r²SCAN+rVV10 run on ErSCl (Pmmn) finished: m*_DOS,h = 2.3 m₀, VB effective density of states at room temperature = 8.8e+19 cm⁻³, energy separation between the two highest valence bands = 0.01 eV
r²SCAN+rVV10 run on orthorhombic PbSnIBr₃ (Cmcm, no. 63) finished: m*_DOS,h = 3.0 m₀, VB effective density of states at room temperature = 1.3e+20 cm⁻³, energy separation between the two highest valence bands = 0.06 eV
r²SCAN+rVV10 run on triclinic C₁₈H₁₈AuN₆NaO₂S₆ (P1̄, no. 2) finished: m*_DOS,h = 4.8 m₀, VB effective density of states at room temperature = 2.6e+20 cm⁻³, energy separation between the two highest valence bands = 0.38 eV
r²SCAN+U+rVV10 run on orthorhombic TiOBr (Pmmn, no. 59) finished: m*_DOS,h = 5.8 m₀, VB effective density of states at room temperature = 3.5e+20 cm⁻³, ΔE to next VB (same spin) = 0.02 eV
r²SCAN+rVV10 run on monoclinic HgPdS₂ (C2/c, no. 15) finished: m*_DOS,h = 2.4 m₀, VB effective density of states at room temperature = 9.2e+19 cm⁻³, energy separation between the two highest valence bands = 0.07 eV
r²SCAN+rVV10 run on triclinic C₁₈H₂₆N₂O₂₀Yb₂ (P1̄, no. 2) finished: m*_DOS,h = 10 m₀, VB effective density of states at room temperature = 8.3e+20 cm⁻³, ΔE to next VB (same spin) = 0.00 eV, energy distance to the opposite-spin VBM = 0.18 eV
r²SCAN+rVV10 run on monoclinic CoGeOS (P2₁/m, no. 11) finished: m*_DOS,h = 1.6 m₀, VB effective density of states at room temperature = 5e+19 cm⁻³, ΔE to next VB (same spin) = 0.08 eV
r²SCAN+U+rVV10 run on monoclinic HgCrCl₂ (C2/m, no. 12) finished: m*_DOS,h = 3.3 m₀, VB effective density of states at room temperature = 1.5e+20 cm⁻³, ΔE to next VB (same spin) = 0.17 eV
r²SCAN+rVV10 run on triclinic Bi₂Se₄Cl₇ (P1̄, no. 2) finished: m*_DOS,h = 5.0 m₀, VB effective density of states at room temperature = 2.8e+20 cm⁻³, energy separation between the two highest valence bands = 0.00 eV
r²SCAN+rVV10 run on CmTeI (Pmmn) finished: m*_DOS,h = 1.7 m₀, VB effective density of states at room temperature = 5.5e+19 cm⁻³, ΔE to next VB (same spin) = 0.00 eV
r²SCAN+rVV10 run on orthorhombic PbTe (Cmcm, no. 63) finished: m*_DOS,h = 0.99 m₀, VB effective density of states at room temperature = 2.5e+19 cm⁻³, energy separation between the two highest valence bands = 0.08 eV
r²SCAN+rVV10 run on triclinic CaICl₂ (P1̄, no. 2) finished: m*_DOS,h = 5.0 m₀, VB effective density of states at room temperature = 2.8e+20 cm⁻³, energy separation between the two highest valence bands = 0.41 eV
r²SCAN+rVV10 run on ZnIn2Cl8 (C2/m) finished: m*_DOS,h = 5.7 m₀, VB effective density of states at room temperature = 3.4e+20 cm⁻³, energy separation between the two highest valence bands = 0.05 eV
r²SCAN+rVV10 run on IrAsS4 (C2/m) finished: m*_DOS,h = 3.2 m₀, VB effective density of states at room temperature = 1.4e+20 cm⁻³, energy separation between the two highest valence bands = 0.45 eV
r²SCAN+rVV10 run on triclinic C₈H₈Cu₃I₃N₆S (P1̄, no. 2) finished: m*_DOS,h = 7.8 m₀, VB effective density of states at room temperature = 5.5e+20 cm⁻³, energy separation between the two highest valence bands = 0.10 eV
r²SCAN+rVV10 run on triclinic NaBr₇ (P1̄, no. 2) finished: m*_DOS,h = 2.0 m₀, VB effective density of states at room temperature = 7.2e+19 cm⁻³, energy separation between the two highest valence bands = 0.06 eV